| crystal | space group | case | theory | result |
|---|---|---|---|---|
| rhombohedral Au2TlBiCl6 | #148 | - | DFT (PBEsol) | density 5.548 g/cm^3; avg. NN distance r_NN 2.518 angstrom; lattice parameter a 7.054 angstrom; unit-cell parameter c 21.25 angstrom; mean separation ⟨d⟩ between gold and its 6 closest neighbors 3.141 angstrom |
| tetragonal HfVAl2 | #139 | - | r2SCAN meta-GGA | density 7.191 g/cm^3; avg. NN distance r_NN 2.830 angstrom; lattice parameter a 4.002 angstrom; unit-cell parameter c 8.172 angstrom; mean bond length between the Hf site and its 12 nearest neighbours 2.850 angstrom |
| NiAlO3 | R-3 | - | r2SCAN meta-GGA | density 5.045 g/cm^3; avg. NN distance r_NN 1.874 angstrom; lattice parameter a 4.831 angstrom; unit-cell parameter c 13.06 angstrom; mean bond length between the Ni site and its 6 nearest neighbours 1.954 angstrom |
| monoclinic KNaC2N2 | #15 | - | r2SCAN meta-GGA | density 1.668 g/cm^3; avg. NN distance r_NN 1.686 angstrom; lattice parameter a 8.307 angstrom; cell parameter along the b axis 9.234 angstrom; unit-cell parameter c 7.220 angstrom; β (conventional cell) 124.8 ° |
| rhombohedral Sr2AsPS6 | #146 | - | rVV10 | density 3.047 g/cm^3; avg. NN distance r_NN 2.303 angstrom; lattice parameter a 6.766 angstrom; unit-cell parameter c 19.52 angstrom; mean bond length between the Sr site and its 6 nearest neighbours 3.104 angstrom |
| tetragonal ordered MgSe0.25Te0.75 | #121 | - | r2SCAN meta-GGA | density 3.655 g/cm^3; avg. NN distance r_NN 2.674 angstrom; lattice parameter a 6.338 angstrom; unit-cell parameter c 12.64 angstrom; mean bond length between the Mg site and its 4 nearest neighbours 2.745 angstrom |
| tetragonal PtAu | #129 | 4 + 4 superlattice | r2SCAN meta-GGA | density 19.88 g/cm^3; avg. NN distance r_NN 2.800 angstrom; lattice parameter a 2.834 angstrom; unit-cell parameter c 16.31 angstrom; mean separation ⟨d⟩ between gold and its 12 closest neighbors 2.895 angstrom; mean separation ⟨d⟩ between platinum and its 12 closest neighbors 2.807 angstrom |
| tetragonal Ru5Co | #123 | - | DFT (PBEsol) | density 12.15 g/cm^3; avg. NN distance r_NN 2.598 angstrom; lattice parameter a 2.639 angstrom; unit-cell parameter c 11.08 angstrom; mean bond length between the Ru site and its 12 nearest neighbours 2.639 angstrom |